AlB2N3 (No. 156) | vdW-DF-cx (remark: doubtful: so small a gap may close between the k-points) | theoretical energy band gap 0.07 eV
Ge3N4 (germanium nitride) (No. 220), +1.5% equibiaxial strain in (111), other strain components zero | DFT (PBE) | theoretical energy band gap 1.53 eV
hexagonal barium titanate | DFT (PBEsol) | theoretical energy band gap 1.84 eV [lab value: BaTiO3 (perovskite, P4mm): band gap = 3.3 eV (approximate)]
MgCrPBr (No. 25) | DFT (r2SCAN) | theoretical energy band gap 0.00 eV
AgTlSe (No. 62) | hybrid DFT (HSE06) | theoretical energy band gap 1.17 eV
CdZnSeTe (No. 156), under uniaxial strain of +0.8% in the [11-20] direction | HSE06@PBE | theoretical energy band gap 1.53 eV
KFe2S6 (No. 227), at p = 2 GPa | DFT (PBE) (remark: not the ground state) | theoretical energy band gap 0.00 eV
Sn4S2SeTe (No. 6) | rev-vdW-DF2 | theoretical energy band gap 0.44 eV
CaWO4 (calcium tungstate) (No. 88) | DFT (PBE) | theoretical energy band gap 4.11 eV
CaCO3 (calcium carbonate) (No. 160) | hybrid DFT (HSE06) | theoretical energy band gap 6.18 eV
CdHgZn3S5 (No. 160), (0001) plane strained biaxially by -0.8% | DFT (r2SCAN) | theoretical energy band gap 1.14 eV
KCrS2 (R-3m), -3.6% biaxial strain in the (0001) plane | B3LYP | theoretical energy band gap 2.76 eV
InGaAlP3 (P3m1), -2.25% uniaxial strain along [1-100] | DFT (PBEsol) | theoretical energy band gap 0.84 eV
Rh6B2Sn5 (P-62m), +0.8% uniaxial strain along [11-20] | DFT (PBE) | theoretical energy band gap 0.00 eV
Hg2PBr (No. 160) | optB88-vdW | theoretical energy band gap 0.00 eV
Sb2STe2, sheet, +1.2% biaxial strain in its plane | PBE0@PBE | theoretical energy band gap 2.01 eV